Simulation summary

When Tb4Pt3Cu [Pm] is calculated with DFT (r2SCAN), the volume per atom is 22.0 A^3/atom.

We ran hybrid DFT (HSE06) on CdGa10O16 [R3m] and found that its Heyd–Scuseria–Ernzerhof (HSE06) bulk modulus B is 185 GPa, its HSE06 shear modulus G is 72 GPa and its Young's modulus calculated with HSE06 is 192 GPa.

When Zr5Rh3 [P63/mcm] is calculated with DFT (r2SCAN), the E_f is -0.64 eV/atom.

We ran hybrid DFT (HSE06) on BaAu2F8 [I-4] and found that its calculated direct gap E_g^dir is 4.79 eV and its calculated band gap with SOC is 4.60 eV.

When AgMg2GaS4 [Pmn2_1] is calculated with an optimally tuned hybrid (PBE-based), the tuned amount of Fock exchange in the short range is 34.1 % and the spread of the Wannier function used for tuning is 2.13 Å².

When NaCaBN2 [Pnma] is calculated with DFT (r2SCAN), the E_f is -1.11 eV/atom.

We ran DFT (r2SCAN) on the (110) NiZnSb surface [F-43m] (nonmagnetic calculation) and found that its surface energy γ is 1.05 J/m².

When Ag2HgGeTe2S2 [Fmm2] is calculated with r²SCAN+rVV10, the magnetic moment is 0.00 μB/atom.

When the (10-13) surface of Ce3Al4Si6 [P-3m1] is calculated with RPBE, the adsorption energy of atomic hydrogen at the GGA-RPBE level is -0.29 eV.

When CuAu-ordered GaAlAs2 [P-4m2] is calculated with G₀W₀@r²SCAN, the quasi-particle gap from single-shot GW is 2.12 eV.

We ran hybrid DFT (HSE06) on RaCaTi2O6 [P4/mmm] and found that its E_f is -3.14 eV/atom.

When SrAl2Sb2O7 [R32] is calculated with DFT (r2SCAN), the modulus of rigidity (G) is 27 GPa and the E-modulus is 72 GPa.